half-Heusler ZrNiGe (F-43m, No. 216) by PET-OMat-S (machine-learned potential) -> formation energy -0.77 eV/atom
In2SeS, sheet, two layers, parallel, S over Se by BLYP+D3(BJ) (remark: doubtful) -> ionisation energy 5.36 eV